Simulation summary

Task: estimate the DFT-HSE06 result for zinc at the aluminum position in La-Ni-Al compound LaNiAl (P21/c) (1 in 8).
Answer: substitution energy E_sub 0.70 eV

Q: What does DFT-r2SCAN give for platinum at the silver position in Sc-Ir-Ag compound Sc2IrAg (P4/mmm) (1 in 8)?
A: The substitution energy E_sub is -2.27 eV.

Q: What does DFT-HSE06 give for barium at the yttrium position in lanthanum yttrium phosphide (LaYP2) (P4/mmm) (1 in 8)?
A: The substitution energy E_sub is 2.32 eV.

Q: What does r2SCAN-L give for Sb substituting for Pt in 1T-PtSe2 (P-3m1) (1 in 9) (remark: doubtful: it includes the strain energy of another functional's geometry)?
A: The substitution energy E_sub is 0.75 eV.

Task: estimate the DFT-HSE06 result for magnesium at the manganese position in chromium manganese arsenide (CrMnAs) (P4/nmm) (1 in 8) (remark: doubtful: it includes the strain energy of another functional's geometry).
Answer: substitution energy E_sub -1.60 eV

Q: What does r2SCAN+rVV10 give for scandium at the titanium position (next to 2 Ir and 6 Ru) in Ti-Ru-Ir compound Ti6Ru5Ir (Immm) (1 in 12) (remark: doubtful: it includes the strain energy of another functional's geometry)?
A: The substitution energy E_sub is 0.04 eV.

Q: What does DFT (LDA) give for Zr substituting for Ta in TaVW4Mo2 (P-4m2) (1 in 4) (remark: doubtful: it includes the strain energy of another functional's geometry)?
A: The substitution energy E_sub is 0.57 eV.

Q: What does DFT-HSE06 give for boron at the silicon position (site 3 of 5) in Sn3Si5Ge8 (Pm) (1 in 10) (remark: doubtful: it includes the strain energy of another functional's geometry)?
A: The substitution energy E_sub is 1.31 eV.

Q: What does r2SCAN+D3(BJ) give for oxygen at the nitrogen position (next to 2 Ti and 4 Zr) in hafnium zirconium titanium nitride (HfZr4TiN6) (Pm) (1 in 12)?
A: The substitution energy E_sub is -1.56 eV.

Task: estimate the rVV10 result for Cl substituting for Se (site 3 of 6) in In5Ga3Te2Se6 (P1) (1 in 12).
Answer: substitution energy E_sub 0.14 eV

Task: estimate the DFT-PBEsol result for bromine at the selenium position in rubidium silver selenide (RbAg3Se2) (P-3m1) (1 in 12).
Answer: substitution energy E_sub 0.82 eV

Q: What does DFT-HSE06 give for tantalum at the yttrium position in YB2C2 (I4/mcm) (1 in 8)?
A: The substitution energy E_sub is 3.77 eV.